DFT results

Within HSE, In on Si's site next to interstitial Fe in diamond cubic Si (space group Fd-3m) (charge +1, spin 2, about Cs symmetry, nucleus: Si with 3 Si at 2.34 to 2.38 Å, 1 Fe at 2.41 Å and 1 In at 2.65 Å, 2.41 Å from the atom with the most spin, mean of 2 alike) (remark: the isotropic part lacks core polarization) is found to have an isotropic hyperfine interaction with the ²⁹Si nucleus of -3.11 MHz and an anisotropic ²⁹Si hyperfine constant b (A∥ = a + 2b) of -3.45 MHz.
A N_C-N_i pair in 4H-silicon carbide (space group P63mc) (4H polytype, charge +1, spin 1/2, on the quasi-cubic site of C, about Cs symmetry, nucleus: Si with 4 C at 1.80 to 1.88 Å, 1.8 Å from the atom with the most spin, mean of 2 alike) was studied in HSE (remark: the isotropic part lacks core polarization), where its isotropic hyperfine interaction with the ²⁹Si nucleus equals 34.4 MHz and its anisotropic ²⁹Si hyperfine constant b (A∥ = a + 2b) equals 0.95 MHz.
A P_Si-Vac_Si pair in quartz (silica) (space group P3221) (charge 0, spin 1/2, about C1 symmetry, nucleus: Si with 4 O at 1.60 to 1.61 Å, 4.16 Å from the atom with the most spin) was studied in r2SCAN on HSE06 geometries (remark: the isotropic part lacks core polarization), where its isotropic hyperfine interaction with the ²⁹Si nucleus equals -0.83 MHz and its anisotropic ²⁹Si hyperfine constant b (A∥ = a + 2b) equals -0.26 MHz.
The point defect O_N in β-silicon nitride (charge -2, spin 1/2, on the N site with 3 Si at a mean 1.74 Å, about C1 symmetry, nucleus: Si with 1 O at 1.68 Å and 3 N at 1.79 to 1.83 Å, 2.92 Å from the atom with the most spin) was studied in DD-PBE0 on HSE06 geometries (remark: this charge is never the stable one; the isotropic part lacks core polarization), where its isotropic hyperfine interaction with the ²⁹Si nucleus equals -308 MHz and its anisotropic ²⁹Si hyperfine constant b (A∥ = a + 2b) equals -17.9 MHz.